Computed values

Compound & Symmetry & Case & Functional & Result \\
\hline
Ti$_2$NbN$_3$ & Immm & - & HSE06 & enthalpy of formation -1.58 eV atom⁻¹ \\
Hf$_2$Sn$_3$S$_{10}$ & P$\bar{3}$m1 & sheared by +3.6% between the [11$\bar{2}$0] and [0001] axes & r2SCAN+D3(BJ) & strain energy 0.851 meV atom⁻¹; σ$_{shear}$ 0.329 GPa \\